Calculated properties

1. slab of Ge(111) whose top-layer atoms are each capped with one H, etch step (*Ge)GeH3 → *GeH + GeH2(g) (GeH2 leaving), 1.25 nm² cell: RPBE//r²SCAN+rVV10 (remark: r2SCAN+rVV10 missed its lab check on barriers; a lower path may exist; the products lie above the transition state; the saddle covers only part of the step) activation energy Ea 1.50 eV, max(E_later − E_earlier) over all pairs of states on the reaction pathway, desorption included 1.79 eV
2. Cu(CH3N(CH3)CH2C(CH3)O)(dmap) adsorbed on Al/Cu-terminated η2-CuAl(001) (axes b < c < a), dmap: 1-dimethylamino-2-propoxide: optB88-vdW//rev-vdW-DF2 (remark: the same calculation in rev-vdW-DF2 missed its lab check) formation energy relative to Cu(s), CH4(g), H2O(g), NH3(g) and H2(g) 5.90 eV
3. ferroelectric orthorhombic HfO2, C atom occupying an O lattice site, on the O site with 4 Hf neighbours at a mean 2.18 Å, net spin 0 μB at charge +4 and 1 μB at charge +3, in a metastable form at charge +3: HISS (remark: it has rearranged away from the named sites; from an extrapolated curve; such barriers missed their lab check, and real ones can be far lower) electron capture barrier Eb (classical, CCD, initial charge state q = +4) 0.08 eV
4. monolayer Al2S2Se in the α-In2Se3 structure with atomic sequence S–Al–Se–Al–S from bottom to top, relaxed from a polar start, fourfold metal below and sixfold above: HSE06 on r²SCAN+rVV10 geometries (remark: not checked against measurements; another form is lower than the polar one) calculated bandgap energy 2.19 eV
5. aqueous conversion of [VO(SO4)(H2O)4] (distorted octahedral, doublet, ligand bound by 1 sulfuryl O) to [VO(SO4)(H2O)2] (square pyramidal, doublet, ligand bound by 2 sulfuryl O), balanced by liquid water; ligand, in any protonation state: sulfate: r²SCAN-D4/SMD//B3LYP-D4 with no outer waters (remark: not checked against measurements) standard Gibbs energy difference (products − reactants) at 25 °C 3.7 kJ/mol
6. fragmentation of surface-bound Mo(NH2)(PF3)5 into surface-bound Mo(PF3)5 and NH2 on the (001) face of beta-Mo2N terminated by molybdenum and nitrogen: harmonic transition-state theory on rev-vdW-DF2 (remark: this method missed its lab check on barriers; further bonds break past the saddle) log₁₀ of the forward rate constant kf (s⁻¹) at 200 °C 7.2, log₁₀ of the forward rate constant kf (s⁻¹) at 300 °C 8.2, log₁₀ of the forward rate constant kf (s⁻¹) at 400 °C 8.8, lg(k_rev/s⁻¹) at 300 °C, site-normalised, unit coverages -2.3
7. gaseous As(tBu)Cl2, name: (tert-butyl)dichloroarsine: G0W0@ωB97X-D3(BJ)//ωB97X-D3(BJ) negative of the energy of occupied level 1 relative to vacuum, counted from the highest, degenerate levels grouped 9.5 eV, negative of the energy of occupied level 2 relative to vacuum, counted from the highest, degenerate levels grouped 11.3 eV, negative of the energy of occupied level 3 relative to vacuum, counted from the highest, degenerate levels grouped 11.6 eV, negative of the energy of occupied level 4 relative to vacuum, counted from the highest, degenerate levels grouped 12.3 eV, negative of the energy of occupied level 5 relative to vacuum, counted from the highest, degenerate levels grouped 12.4 eV, negative of the energy of occupied level 6 relative to vacuum, counted from the highest, degenerate levels grouped 12.4 eV
8. bare β-Si3N4 (0001) surface, C atom (bonded to 2 H, N and C; C-N 1.46 Å, C-C 1.53 Å; one of 3 alike) of intact adsorbed Zr(NEtMe)4, coverage 0.67 per nm²: r²SCAN ΔSCF on r²SCAN+rVV10 geometries (remark: its lab check passed, but had no case like this; the surface is metastable, as it has a lower form; partly dissociated, with a bond stretched by over 18%) C 1s binding energy (referenced to the vacuum level of the adsorbate-free surface, calibrated to one measured line) 291.35 eV
9. reaction Al(Me-amd)I* → Al(Me-amd)* + I* on Al/Cu-terminated θ-CuAl2(101), Me-amd: N,N'-dimethylacetamidinate: harmonic transition-state theory on optB88-vdW//rev-vdW-DF2 (remark: the same calculation in rev-vdW-DF2 missed its lab check on barriers) log₁₀ of the forward rate constant kf (s⁻¹) at 200 °C 11.2, log₁₀ of the forward rate constant kf (s⁻¹) at 300 °C 11.7, log₁₀ of the forward rate constant kf (s⁻¹) at 400 °C 12.1, lg(k_rev/s⁻¹) at 300 °C, site-normalised, unit coverages 12.4
10. a shorted capacitor of wurtzite Al0.86Sc0.14N (0001) between Mo-ended MoN(0001) electrodes, 8 cation planes thick, ordered alloy with zigzag chains of the rarer cation, NiAs-type MoN strained to fit the film, abrupt single-domain model: r²SCAN+rVV10 (remark: not checked against measurements) zero-field OOP polarization of the mid-film geometry (layered-hexagonal ref.) 125.4 μC cm⁻², dielectric displacement at the film centre 126.9 μC cm⁻², out-of-plane strain εzz in the middle of the film (vs. bulk at the same in-plane lattice constants) 0.2 %, bulk-averaged out-of-plane polar cation–anion offset Δz_bulk 0.56 Å
11. InGaZnO4 (amorphous), reaction Zn-O + H2S → Zn-SH + H-O of one molecule with one Zn-O bond, at one 1.97 Å bond picked for a low transition state and for a low product, with the attacked Zn bonded to 4 O, and the leaving O to 2 Zn and 2 In at angles of 84°, 113° and 166° to the bond: r²SCAN+rVV10 (remark: a learned potential made the glass) calculated Γ-point band gap of the cell before the molecule is introduced 1.43 eV, calculated Γ-point band gap of the supercell in the pre-reaction complex 1.34 eV
12. single Fe adatom on the Ru(0001) surface: transition-state theory on r²SCAN+rVV10 (remark: this method missed its lab check on barriers) single-path hopping rate in the most favorable direction at 25 °C 1.8e+08 s⁻¹, single-path hopping rate in the most favorable direction at 100 °C 1.3e+09 s⁻¹, single-path hopping rate in the most favorable direction at 250 °C 1.1e+10 s⁻¹, single-path hopping rate in the most favorable direction at 400 °C 3.9e+10 s⁻¹